DFT results

Calculations on Th14Hf7TiO44 (space group P1) with DFT (r2SCAN) yield an average volume per atom of 14 Å^3/atom.
With DFT (r2SCAN), we obtain for Sr2Ca3O5 (space group P2_1/m) an average volume per atom of 15 Å^3/atom.
Calculations on Hf25Te52 (space group P-3) with rev-vdW-DF2 yield a D_calc of 7.96 g cm⁻³, an E_compound − E_competing phases of 20 meV per atom and a Fermi-level density of states of 0.31 per eV per atom.
With r2SCAN+rVV10, we obtain for GaSiAsO5 (space group P1) an average volume per atom of 13 Å^3/atom.
With DFT (r2SCAN), we obtain for Sr2RuO5 (space group Pnma) a maximum magnetic moment on an individual atom of 0.93 Bohr magnetons, a magnetic polarization J of 0.00 T and a ferromagnetic stabilization energy relative to the lowest competing magnetic order of -21 meV per magnetic atom.
With r2SCAN+rVV10, we obtain for AuCrSnTe5 (space group P2_1/m) a maximum magnetic moment on an individual atom of 3.37 Bohr magnetons, a magnetic polarization J of 0.18 T, a modulus of the electron spin polarization P(EF) of 57 % and a ferromagnetic stabilization energy relative to the lowest competing magnetic order of 34 meV per magnetic atom.
Calculations on LaMoN3 (space group R-3) with DFT (r2SCAN) yield a magnetization M of 0.0 μB/atom.
Calculations on ZnInMoO4 (space group Imma) (start: HSE06) with DFT (HSE06) yield a HSE06 starting-point band gap for G0W0 of 1.61 eV.
With r2SCAN+rVV10, we obtain for CuAuGeSe3 (space group Pca2_1) a D_calc of 6.66 g cm⁻³, an E_compound − E_competing phases of 58 meV per atom and a cohesion energy of 3.54 eV per atom.
Calculations on CaSO4 (space group I-4) with DFT (r2SCAN) yield a D_calc of 1.54 g cm⁻³ and a cohesion energy of 4.95 eV per atom. Experimentally, CaSO4 (Cmcm) has a cohesive energy of 2887.8 kJ/mol (298 K, standard enthalpy of atomisation). Experimentally, CaSO4 (orthorhombic, Cmcm) has a density of 2.96 g/cm³ (298 K).
With r2SCAN+rVV10, we obtain for Sb2SiSe5 (space group P2_1/c) an average volume per atom of 28 Å^3/atom.
With DFT (r2SCAN), we obtain for Ti8Mn13Al3 (space group C2/m) a magnetization M of 0.1 μB/atom.
With DFT (r2SCAN), we obtain for Pa2GeS (space group P4/mmm) a K0 of 123 GPa.
Calculations on LaHfO (space group P-3) with DFT (r2SCAN) yield an average volume per atom of 20 Å^3/atom.
Calculations on Ru2P2S (space group P21) with r2SCAN+rVV10 yield a Fermi-level density of states of 0.11 per eV per atom.
With DFT (r2SCAN), we obtain for Sc4Mg3Ag3 (space group P4/nmm) an average volume per atom of 21 Å^3/atom.